Simulation summary

OsAl [Pm-3m], Na on Os's site | DFT (r2SCAN) | q_Bader(Na) 0.72 e | magnetic moment on the Na atom 0 Bohr magnetons | relaxation volume ΔV_rel 6.5 Å³ | d_min(Na-Al) 2.71 Å | d_min(Na-Os) 3.01 Å
W2C [P-31m], Na migration by the vacancy mechanism, on W's site, paired with a vacancy of W | DFT (r2SCAN) | Q_B(Na, TS) from Bader charge analysis 0.78 e | m_Na at the TS 0 Bohr magnetons | relaxation volume at the saddle point -4.0 Å³ | shortest Na-C interatomic distance at the saddle point 2.20 Å | shortest Na-W interatomic distance at the saddle point 2.85 Å